First-principles data

With r2SCAN, we obtain for Mg5Pt6Zn (space group Immm) an ω_p of 6.96 eV, a v_F,rms of 10.1 ×10⁵ m/s, a ρ_0λ product of 10.6 ×10⁻¹⁶ Ω m², a lowest Drude plasma frequency of 5.48 eV, an ω_p,max of 7.67 eV and a product of resistivity and electron mean free path along the most favourable axis of 8.57 ×10⁻¹⁶ Ω m². Calculations on Np2O4F (space group C2/m) with r2SCAN+U yield an ω_p of 1.87 eV, a v_F,rms of 3.55 ×10⁵ m/s, a ρ_0λ product of 50.0 ×10⁻¹⁶ Ω m², a lowest Drude plasma frequency of 0.00 eV, an ω_p,max of 3.22 eV and a product of resistivity and electron mean free path along the most favourable axis of 16.8 ×10⁻¹⁶ Ω m². With r2SCAN, we obtain for YPdGa (space group P-6m2) an ω_p of 5.24 eV, a v_F,rms of 6.23 ×10⁵ m/s, a ρ_0λ product of 11.6 ×10⁻¹⁶ Ω m², a lowest Drude plasma frequency of 4.94 eV, an ω_p,max of 5.38 eV and a product of resistivity and electron mean free path along the most favourable axis of 11.5 ×10⁻¹⁶ Ω m². Calculations on Sr3Nb4O12 (space group Im-3) with r2SCAN yield an ω_p of 3.69 eV, a v_F,rms of 5.96 ×10⁵ m/s and a ρ_0λ product of 21.6 ×10⁻¹⁶ Ω m². Calculations on CoAl3 (space group P63/mmc) with r2SCAN yield an ω_p of 3.70 eV, a v_F,rms of 6.51 ×10⁵ m/s, a ρ_0λ product of 24.5 ×10⁻¹⁶ Ω m², a lowest Drude plasma frequency of 3.51 eV, an ω_p,max of 3.79 eV and a product of resistivity and electron mean free path along the most favourable axis of 24.5 ×10⁻¹⁶ Ω m². With r2SCAN, we obtain for Ni2RhSe4 (space group Imma) an ω_p of 2.78 eV, a v_F,rms of 3.40 ×10⁵ m/s, a ρ_0λ product of 23.2 ×10⁻¹⁶ Ω m², a lowest Drude plasma frequency of 2.52 eV, an ω_p,max of 3.22 eV and a product of resistivity and electron mean free path along the most favourable axis of 17.6 ×10⁻¹⁶ Ω m². Calculations on Hf2Co2Sn (space group Cmmm) with r2SCAN yield an ω_p of 3.23 eV, a v_F,rms of 3.42 ×10⁵ m/s, a ρ_0λ product of 18.1 ×10⁻¹⁶ Ω m², a lowest Drude plasma frequency of 1.81 eV, an ω_p,max of 4.18 eV and a product of resistivity and electron mean free path along the most favourable axis of 11.8 ×10⁻¹⁶ Ω m². Calculations on La8As3Se5 (space group R-3m) with r2SCAN+rVV10 yield an ω_p of 4.04 eV, a v_F,rms of 6.44 ×10⁵ m/s, a ρ_0λ product of 20.2 ×10⁻¹⁶ Ω m², a lowest Drude plasma frequency of 3.92 eV, an ω_p,max of 4.10 eV and a product of resistivity and electron mean free path along the most favourable axis of 19.7 ×10⁻¹⁶ Ω m².